{"formula": "tetragonal MgZn4S5", "sg": "#119", "xc": "r2SCAN+rVV10", "orientationally averaged effective hole mass (harmonic average) [m_e]": 0.487}
{"formula": "trigonal Li3Ag2AuAt6", "sg": "#157", "xc": "HISS+SOC", "theoretical energy gap [eV]": 1.3}
{"formula": "orthorhombic In3Ga2AlN6", "sg": "#25", "xc": "DFT (PBEsol)", "incompressibility [GPa]": 161}
{"formula": "hexagonal WV3C4", "sg": "#187", "xc": "DFT (PBEsol)", "electronic density of states near the Fermi level (within about 0.2 eV) [states/eV per atom]": 0.905, "G_H [GPa]": 170.8, "Young's modulus E in the Hill approximation [GPa]": 435.2, "elastic stiffness constant C11 [GPa]": 519.6, "elastic stiffness constant C12 [GPa]": 195.5, "elastic stiffness constant C13 [GPa]": 176.2}